First-principles data

formula; symmetry; functional; computed band gap [eV]
ScTiCo4Ga6; Amm2; HISS; 0.00
orthorhombic Au2ZnGeS4; Pmn21, no. 31; HSE06; 1.93